First-principles data

hexagonal sodium lithium selenide (Na5LiSe6) (P-62m), at a pressure of 1.5 GPa / DFT (PBEsol) / theoretical E_gap: 0.00 eV
triclinic Sb2TaVO8 (P-1) / PBE+U / net spin moment: 0.00 μB per atom
InNaO (P4/mmm) / SevenNet-0 (machine-learned potential) / G_Hill: 25.89 GPa / polycrystalline Young's modulus (Hill): 64.71 GPa / second-order elastic constant C11: 59.67 GPa / second-order elastic constant C12: 26.86 GPa / second-order elastic constant C13: 16.65 GPa / second-order elastic constant C33: 180.1 GPa
monoclinic hafnium titanium chromium nitride (HfTiCr2N4) (P2/m) / DFT (PBEsol) / volume: 9.4 Å3/atom